DFT results

HSE06 (relaxed in HSE06) predicts that substitutional F on the O site in amorphous In-Ga-O (In:Ga = 3:1) (mean value over the sites) (remark: a learned potential made the glass; not checked against measurements; a lower hop is often missed; one hop doesn't show how mobile it is) has a minimum F jump barrier, charge state +1 of 1.73 eV. hybrid DFT (HSE06) predicts that F occupying the oxygen site in amorphous 1:3:6 In-Ga-Zn oxide (mean over 4 sites with 1 Ga + 2 Zn around the defect's anion) (remark: a learned potential made the glass; not checked against measurements; a lower hop is often missed; one hop doesn't show how mobile it is) has a minimum F jump barrier, charge state +1 of 1.48 eV. DD-PBE0 gives a single Cl-for-O substitution in amorphous-phase In2O3 (mean value over the sites) (remark: a learned potential made the glass; not checked against measurements; a lower hop is often missed; one hop doesn't show how mobile it is) a minimum Cl jump barrier, charge state +1 of 1.11 eV. DD-PBE0 predicts that an O vacancy in amorphous In-Al-Zn oxide (In:Al:Zn = 3:1:2) (mean over sites) (remark: a learned potential made the glass; not checked against measurements) has an Ea,min (single vacancy hop, q = +2) of 0.64 eV. DD-PBE0 gives interstitial H in amorphous In-Si-Zn oxide (In:Si:Zn = 3:1:2) (mean over sites) (remark: a learned potential made the glass; not checked against measurements; in r2SCAN it would probably ionise first at some sites; a larger cell would probably lower r2SCAN's barrier at some sites) a lowest single-hop barrier from metal-bound H to hydroxyl, charge state -1 of 1.08 eV.